Simulation summary

r2SCAN+rVV10 predicts that a free-standing (010) film of 6 cation layers cut from monoclinic (P21/c) ZrO2 (with 1 HF taken up on each face per 27 Å² cell) (remark: not checked against measurements) has an average M–OH bond length for surface OH coordinated to 2 cations of 2.17 Å and an avg. OH Bader charge (at the surface, bound to 2 cations) of -0.68 e. r2SCAN+rVV10 gives a free-standing (111) film of 5 cation layers cut from polar orthorhombic (Pca21) Hf0.5Zr0.5O2 (polar axis c, Hf and Zr in alternate planes, at +1.5% biaxial strain, with 1 × (OH⁻ added on the positive face and H⁺ added on the negative face) per 47 Å² cell) (remark: not checked against measurements) a mean bond length ⟨d⟩ between OH and its 2 cation neighbours on the face with positive bound charge of 2.29 Å and a mean net charge from Bader analysis of OH with 2 cation neighbours on the polarisation's positive face of -0.69 e. r2SCAN+rVV10 gives a free-standing (111) slab of polar orthorhombic (Pca21) HfO2 with 5 cation layers (polar axis c, with 1 × (OH⁻ added on the positive face and H⁺ added on the negative face) per 45 Å² cell) (remark: not checked against measurements) a mean bond length ⟨d⟩ between OH and its 2 cation neighbours on the face with positive bound charge of 2.25 Å and a mean net charge from Bader analysis of OH with 2 cation neighbours on the polarisation's positive face of -0.69 e.